Computed values

wolframite-type zinc tungstate; PBE0 (remark: the highest of several in any direction); longitudinal optical phonon frequency at the Γ point 928 cm⁻¹
brucite magnesium hydroxide (space group P-3m1); PBE0 (remark: the highest of several in any direction); longitudinal optical phonon frequency at the Γ point 3920 cm⁻¹
scheelite YLF; DFT-r2SCAN (remark: the highest of several in any direction); longitudinal optical phonon frequency at the Γ point 587 cm⁻¹
2H-tin disulfide; HSEsol (remark: the highest of several in any direction); longitudinal optical phonon frequency at the Γ point 371 cm⁻¹
tetrapotassium hexaniobate (space group Pna2_1); r2SCAN+D4 (remark: the highest of several in any direction); longitudinal optical phonon frequency at the Γ point 942 cm⁻¹
w-indium nitride; HSE06+D3 (remark: the highest of several in any direction); longitudinal optical phonon frequency at the Γ point 632 cm⁻¹ [experiment: zone-centre LO phonon = 593 cm⁻¹ (wurtzite, 300 K, E1, Raman scattering)]
rock-salt lanthanum monosulfide; DFT-HSE06 (remark: the same as its TO mode, since it is a metal in this method); longitudinal optical phonon frequency at the Γ point 264 cm⁻¹
zircon-type yttrium orthovanadate; revPBE (remark: the highest of several in any direction); longitudinal optical phonon frequency at the Γ point 913 cm⁻¹